Within r2SCAN on HSE06 geometries, an Y-on-Hf substitution adjacent to a Ta-on-Hf substitution in ferroelectric orthorhombic hafnium oxide (charge -1, spin 1/2, about C1 symmetry, nucleus: O with 1 Ta at 2.05 Å and 2 Hf at 2.12 to 2.15 Å, 2.05 Å from the atom with the most spin) (remark: the electron may be partly the host's own; in a test radical the isotropic part was over 25% off the all-electron value) is found to have a ¹⁷O Fermi contact term of -0.93 MHz and a ¹⁷O anisotropic hfi parameter (A∥ − a)/2 of -3.86 MHz. A S-on-O substitution in monoclinic zirconia (charge -1, spin 1/2, on the O site with 3 Zr at a mean 2.09 Å, about C1 symmetry, nucleus: O with 4 Zr at 2.14 to 2.23 Å, 2.17 Å from the atom with the most spin) was studied in DD-PBE0 on HSE06 geometries, where its ¹⁷O Fermi contact term equals 1.74 MHz, its ¹⁷O anisotropic hfi parameter (A∥ − a)/2 equals -2.48 MHz, its ¹⁷O quadrupole coupling constant equals -0.87 MHz and its integrated spin magnetization in the atom's Voronoi volume equals 0.034 electrons. Within HSE06, interstitial O adjacent to a La-on-Al substitution in sapphire (alumina) (charge -1, spin 1/2, about C1 symmetry, nucleus: O with 3 Al at 1.79 to 1.86 Å and 1 La at 2.55 Å, 2.13 Å from the atom with the most spin) (remark: this charge is never the stable one) is found to have a ¹⁷O Fermi contact term of -24.3 MHz, a ¹⁷O anisotropic hfi parameter (A∥ − a)/2 of -9.39 MHz, a ¹⁷O quadrupole coupling constant of 2.96 MHz, an electric field gradient asymmetry parameter of 0.65, an integrated spin magnetization in the atom's Voronoi volume of 0.050 electrons and a PAW-sphere s spin population of the atom of 0.003 electrons. A Li-on-Ga substitution adjacent to a F-on-O substitution in beta-gallium oxide in No. 12 (charge +2, spin 3/2, on the Ga site with 4 O at a mean 1.84 Å and the O site with 4 Ga at a mean 2.01 Å, about Cs symmetry, nucleus: O with 1 Li at 1.88 Å and 2 Ga at 2.02 Å, with the most spin) was studied in DD-PBE0 on HSE06 geometries (remark: the ground state is unsure), where its ¹⁷O Fermi contact term equals -16.9 MHz, its ¹⁷O anisotropic hfi parameter (A∥ − a)/2 equals -44.8 MHz, its ¹⁷O quadrupole coupling constant equals -15.0 MHz and its integrated spin magnetization in the atom's Voronoi volume equals 0.929 electrons. A Si-site vacancy adjacent to a S-on-O substitution in low quartz (silica) (charge +1, spin 1/2, about C1 symmetry, nucleus: O with 1 S at 1.57 Å and 1 Si at 1.66 Å, 1.57 Å from the atom with the most spin) was studied in PBEsol on HSE06 geometries (remark: this charge is never the stable one), where its ¹⁷O Fermi contact term equals 0.20 MHz, its ¹⁷O anisotropic hfi parameter (A∥ − a)/2 equals -11.2 MHz, its ¹⁷O quadrupole coupling constant equals -8.38 MHz and its integrated spin magnetization in the atom's Voronoi volume equals 0.066 electrons. A F-on-O substitution adjacent to an Al-on-Ge substitution in quartz-type germanium dioxide (charge -1, spin 1/2, about C1 symmetry, nucleus: O with 2 Ge at 1.73 to 1.79 Å, 1.79 Å from the atom with the most spin, the higher in isotropic coupling's size of 2 such) was studied in HSE06 (remark: this charge is never the stable one), where its ¹⁷O Fermi contact term equals -100 MHz, its ¹⁷O anisotropic hfi parameter (A∥ − a)/2 equals -22.5 MHz, its ¹⁷O quadrupole coupling constant equals -6.62 MHz, its electric field gradient asymmetry parameter equals 0.80, its integrated spin magnetization in the atom's Voronoi volume equals 0.136 electrons and its PAW-sphere s spin population of the atom equals 0.012 electrons. An O-site vacancy adjacent to a Ga-on-Hf substitution in HZO in No. 7 (polar orthorhombic phase, Hf and Zr in alternate (001) planes, charge +2, spin 1/2, on the O site with 2 Hf and 1 Zr at a mean 2.11 Å, about C1 symmetry, nucleus: O with 1 Hf at 2.07 Å, 2 Zr at 2.07 to 2.19 Å and 1 Ga at 2.37 Å, 2.71 Å from the atom with the most spin) was studied in DD-PBE0 on HSE06 geometries, where its ¹⁷O Fermi contact term equals -8.12 MHz, its ¹⁷O anisotropic hfi parameter (A∥ − a)/2 equals -6.39 MHz, its ¹⁷O quadrupole coupling constant equals -1.62 MHz and its integrated spin magnetization in the atom's Voronoi volume equals 0.035 electrons.